First-principles data

We ran r2SCAN shifted to the HSE06 gap on Tm2H4Se in R-3m, rhombohedral and found that its static index of refraction (electronic only) is 2.65, its clamped-ion dielectric permittivity ε(∞) is 7.02, its index of refraction n for 589 nm light is 3.01, its long-wavelength Δn is 0.116, its birefringence value (Δn) at λ = 589 nm is 0.396 and its direct optical absorption onset E_onset at 1 μm⁻¹ is 2.22 eV.
We ran r2SCAN shifted to the HSE06 gap on K2PbTe3O12 in R-3m and found that its static index of refraction (electronic only) is 1.87, its clamped-ion dielectric permittivity ε(∞) is 3.49, its index of refraction n for 589 nm light is 1.92, its long-wavelength Δn is 0.003, its birefringence value (Δn) at λ = 589 nm is 0.008 and its direct optical absorption onset E_onset at 1 μm⁻¹ is 3.27 eV.